TM gives YLuV2Se8 in I-4, no. 82 (+1.5% biaxial strain in the (001) plane) an atomic volume of 24.7 Å³ per atom.

LDA gives CaCdYZn in P4mm an E$_{f}$ of -0.35 eV per atom.

PBEsol predicts that monoclinic YLaLi$_{2}$Se$_{4}$ in P2/m has a static relative permittivity of 20.3.

r²SCAN+D3(BJ)-ATM gives monoclinic Ga$_{5}$Y$_{3}$O$_{4}$ in C2 an atomic volume of 17.5 Å³ per atom.

PBEsol gives tetragonal ordered Hf$_{0.5}$Zr$_{0.5}$GeO$_{4}$ in I$\bar{4}$m2 a static relative permittivity of 14.3.

PET-OMat-S (machine-learned potential) gives tetragonal ordered Sc$_{0.25}$In$_{0.25}$Al$_{0.5}$N in P$\bar{4}$m2 a stiffness matrix element C44 of 85.15 GPa, a Hill-averaged Poisson ratio of 0.307, a polycrystalline longitudinal elastic wave velocity v$_{l}$ of 7.535 km s⁻¹, a transverse acoustic velocity v$_{T}$ in polycrystalline form of 3.976 km s⁻¹ and an elastic-constant Debye temperature T$_{D}$ of 565.1 K.

r²SCAN predicts that B4N3P in Cm (-1% biaxial strain in the (001) plane) has an atomic volume of 7.2 Å³ per atom.

PBEsol gives monoclinic ordered Mg$_{0.5}$Zn$_{0.5}$S$_{0.25}$Te$_{0.5}$Se$_{0.25}$ in Pm a reciprocal of the direction-averaged inverse hole effective mass of 0.309 m₀, a modulus of rigidity (Hill average) of 18.38 GPa, an isotropic Young's modulus in the Voigt–Reuss–Hill (VRH) scheme of 48.98 GPa, a Hill-averaged Poisson ratio of 0.333 and a polycrystalline longitudinal elastic wave velocity v$_{l}$ of 4.128 km s⁻¹.

AFQMC predicts that NaAgF2 in R-3m has a cohesive energy of 3.438 eV per atom.

PBEsol+DMFT gives hexagonal Ti$_{2}$Se in P6$_{3}$/mmc a max. long-lived d moment (PM state) of 0.126 μ_B, a largest unscreened (instantaneous) d-shell local moment of 1.631 μ_B and a m*/m$_{band}$ of 1.216.

r²SCAN+D3(BJ) gives monoclinic Y$_{6}$P$_{3}$TeSe$_{2}$ in C2/m an E$_{f}$ of -2.01 eV per atom.

AM05 predicts that tetragonal ZnRh$_{2}$Si in P4/mmm (remark: without LO-TO splitting) has a top zone-centre optical mode of 388 cm^-1.